Simulation summary

At the PBEsol on HSE06 geometries level, interstitial Sc in diamond cubic Si [Fd-3m] (charge +2, spin 1/2, about C3v symmetry, nucleus: Si with 4 Si at 2.34 to 2.48 Å and 1 Sc at 2.83 Å, 2.83 Å from the atom with the most spin, mean of 3 alike) (remark: the isotropic part lacks core polarization) shows a Si-29 contact hyperfine constant of -3.18 MHz and an anisotropic part b of the silicon-29 hyperfine interaction (where A∥ = a + 2b) of -6.04 MHz.

According to r²SCAN+rVV10, trimethyl(pyrrolidino)silane adsorbed on α-cristobalite SiO2(101) with 2.4 OSiMe3 and 2.4 OH per nm² (non-dissociative adsorption, θ = 0.61 nm⁻²) (remark: not checked against measurements; distant slab atoms move, so it may depend on the cell's size; one of several forms of this termination) has an adsorption energy, defined as E(adsorbate/surface) − E(surface) − E(free adsorbate) of -0.65 eV.

According to LAK on r²SCAN geometries, a hydroxyl's O at interstitial H (charge +1) in amorphous InGaZnO4 of low density (5.24 g/cm³) (remark: such values missed their lab check; a learned potential made the glass; some sites aren't minima in HSE06; some sites include a lasting rearrangement of the glass) has a ¹⁷O NMR quadrupolar coupling magnitude abs(C_Q), averaged over the 6 sites with 2 O–In and 1 O–Zn bonds each of 5.95 MHz, a ¹⁷O NMR quadrupolar coupling magnitude abs(C_Q), averaged over the 3 sites with 1 O–In and 1 O–Ga bonds each of 6.44 MHz, a size of the quadrupole coupling C_Q of ¹⁷O (mean over the 3 sites where it's bonded to 1 In, 1 Ga and 1 Zn) of 6.11 MHz and a ¹⁷O NMR quadrupolar coupling magnitude abs(C_Q), averaged over the 3 sites with 1 O–In and 2 O–Zn bonds each of 6.50 MHz.

At the r²SCAN+rVV10//rev-vdW-DF2 level, Mo(111) with adsorbed NO (remark: the same calculation in rev-vdW-DF2 missed its lab check on binding energies) shows a Gibbs adsorption energy within the harmonic approximation at 200 °C and 10 Pa of -2.37 eV, a Gibbs adsorption energy within the harmonic approximation at 300 °C and 10 Pa of -2.12 eV and a Gibbs adsorption energy within the harmonic approximation at 400 °C and 10 Pa of -1.86 eV.